When BSb in F-43m is calculated with r2SCAN with spin-orbit coupling, the r2SCAN valence-band split-off energy is 0.346 eV, the valence-band-edge spin splitting calculated with r²SCAN is 0.000 meV, the r2SCAN spin splitting at the conduction band minimum is 2 meV and the r2SCAN VBM valley splitting is 0.000 meV.
We ran r2SCAN with spin-orbit coupling on TeSe2O6 in Pa-3, #205 and found that its r2SCAN valence-band split-off energy is 0.006 eV, its valence-band-edge spin splitting calculated with r²SCAN is 0.000 meV, its linear spin-splitting coefficient at the valence band maximum (r2SCAN) is 0.00 eV Å, its Rashba contribution to the spin texture at the valence band edge (r2SCAN) is 0.00 % and its r2SCAN spin splitting at the conduction band minimum is 0.000 meV.